Computed values

The (001) surface of α-MoSi2 in I4/mmm (15.6 Å film) was studied in r2SCAN meta-GGA, where its work function equals 4.58 eV. Measurements on MoSi2 (I4/mmm) find a work function of 4.5 eV.
Within r2SCAN meta-GGA, HfTi$_{2}$N$_{3}$ (110) in No. 139 (6.5 Å film) is found to have a work function of 2.44 eV.
A Ba$_{Lu}$ center in LuSc$_{2}$N$_{3}$ in No. 12 (1 in 5) was studied in GGA-PBE (remark: doubtful), where its substitution energy equals 6.76 eV.
Within GGA-PBEsol, VMn$_{2}$Si (110) in No. 225 (5.9 Å film) (remark: doubtful) is found to have a mean distance to the nearest neighbour of 2.389 Å, a distance between the film's outermost nuclei of 4.143 Å and a shortest distance between two atoms of 2.366 Å.
The (11-20) surface of Ge3SSeTe in P3m1 (9.9 Å film) was studied in DFT-LDA, where its electron affinity equals 4.31 eV.
Within GGA-PBE, a V$_{Ge}^{0}$ center (next to 1 Ge and 3 Si) in Ge$_{2}$Si in No. 8 (30-atom cell) (remark: doubtful) is found to have a net spin moment of the cell of 0.366 μB and a largest spin moment on one atom of 0.060 μB.
A V$_{Pt}^{0}$ center (next to 6 Se) in Pt$_{3}$TeSe$_{5}$ in No. 8 (27-atom cell, from the pure elements) was studied in PBE+D3(BJ) (remark: doubtful: the cell, or its vacuum, may be too small for this result), where its formation energy equals 2.20 eV.
A sheet of Hf3TiS8 in P2/m (2 layers) was studied in PBE+D3(BJ), where its cleavage energy equals 0.44 J/m2.